Calculated properties

Compound & System & Method & Remark & Result \\
\hline
gas-phase reaction BiPh3 + H2O → BiPh2(OH) + C6H6 & - & ωB97M(2)//PBE0-D3(BJ) & not checked against measurements; the barrier from the reactants' complex may be much higher & ΔH‡ (298 K), one step, relative to separated reactants 139.5 kJ mol⁻¹ \\
gas-phase reaction WO2Br2 + H2 → WO2HBr + HBr & - & ωB97M(2)//PBE0-D3(BJ) & not checked against measurements & ΔH‡ (298 K), one step, relative to separated reactants 151.3 kJ mol⁻¹ \\
gas-phase reaction Zn(nBu)Cl → ZnHCl + C4H8 & C4H8: 1-butene & ωB97M(2)//PBE0-D3(BJ) & not checked against measurements & single-step barrier height in enthalpy at 298 K 202.2 kJ mol⁻¹ \\
gas-phase reaction SiMe3Cl + NH3 → SiMe2Cl(NH2) + CH4 & - & r²SCAN-D4//PBE0-D3(BJ) & not checked against measurements; the barrier from the reactants' complex may be much higher & ΔH‡ (298 K), one step, relative to separated reactants 210.5 kJ mol⁻¹ \\
gas-phase silylation reaction SiH₂I₂ + Si₂H₆ → SiH₃SiHI₂ + SiH₄ & - & r²SCAN-D4//ωB97X-D3(BJ) & not checked against measurements & enthalpy of activation at 298 K (singlet pathway, from separated reactants) 224.4 kJ mol⁻¹ \\
the gas-phase reaction WCl6 + HF → WFCl5 + HCl & - & ωB97M-V//PBE0-D3(BJ) & not checked against measurements; the barrier from the reactants' complex may be much higher & ΔH‡ (298 K), one step, relative to separated reactants 77.7 kJ mol⁻¹; single-step activation free energy from separated reactants at 298 K and 1 bar 116 kJ mol⁻¹; single-step activation free energy from separated reactants at 500 K and 1 bar 142 kJ mol⁻¹; single-step activation free energy from separated reactants at 700 K and 1 bar 168 kJ mol⁻¹ \\
gas-phase reaction In(NMe2)3 + H2O → In(NMe2)2(OH) + HNMe2 & - & ωB97M-V//PBE0-D3(BJ) & not checked against measurements; the saddle lies below the separated products; the reactants first form a complex; the barrier from the reactants' complex may be much higher & ΔH‡ (298 K), one step, relative to separated reactants -45.4 kJ mol⁻¹; single-step activation free energy from separated reactants at 298 K and 1 bar 1 kJ mol⁻¹; single-step activation free energy from separated reactants at 500 K and 1 bar 33 kJ mol⁻¹; single-step activation free energy from separated reactants at 700 K and 1 bar 63 kJ mol⁻¹ \\
gas-phase reaction Si2H6 → SiH4 + SiH2 & - & RPBE//ωB97M-V & the same calculation in ωB97M-V missed its lab check on main-group barriers; the saddle lies below the separated products & activation enthalpy of an individual reaction step at 298 K 161.7 kJ mol⁻¹ \\